Calculated properties

* (100)-oriented orthorhombic MgO3Se surface (#62), 8.8 Å thick film: TASK ionization energy 6.79 eV
* tetragonal Al2CuPt2 (#127), Va_Cu^{0}, 30-atom supercell, referenced to the pure elements: OFR2 (remark: doubtful: it includes the strain energy of another functional's geometry) formation energy 0.27 eV
* Hf6CN2 (P-31m): r2SCAN+SOC cell volume per atom 15.7 Å3/atom
* (10-11)-oriented hexagonal Mn2Te3 surface (#193), 4.0 Å thick film: GGA-PBEsol magnetic moment per atom 1.28 μ_B/atom
* CaPtGeSi2 (I4mm), (100) surface, 8.5 Å film: HSE workfunction 4.33 eV
* Au2BiSr2, (110) thin film, around 14 Å in thickness, indices relative to the ordered structure's axes: GGA-PBEsol (remark: doubtful) workfunction 2.66 eV
* orthorhombic S2SeY2 (#71), P_S, 1 in every 14 substituted: r²SCAN substitution energy 3.40 eV
* Cu2PdY4Zn, (11-20) thin film, ≈7-Å-thick layer, film plane {110} in the underlying cubic frame, outermost Cu exchanged for Au: LDA workfunction 3.02 eV
* (110)-oriented cubic HfIr2Mn surface (#225), 6.7 Å thick film: r2SCAN+rVV10 calculated band gap 0.00 eV
* orthorhombic Co4Ni5Pt (#38): PET-OMat-S (machine-learned potential) aggregate shear-wave velocity V_S 2.990 km s⁻¹, θ_D from the mean sound velocity 441.7 K
* In5AsSb4 (Cm), neutral H interstitial, 30-atom cell, from the pure elements: SevenNet-l3i5 (machine-learned potential) formation energy 0.79 eV
* La2IrPd (P4/mmm), (110) surface, 7.6 Å film: BLYP workfunction 2.04 eV